When a neutral vacancy on the cadmium sublattice (site 6 of 6) in Cd₆HgTe₇ in R3m (42-atom cell, from the pure elements) is calculated with rMS-RPBEl (remark: doubtful: it includes the strain energy of another functional's geometry), the defect formation energy is 2.41 eV.

When the (0001) facet of Pd₂CuSn₄ in R3̄m (9.0 Å film) is calculated with HSEsol, the E_vac − EF is 4.23 eV.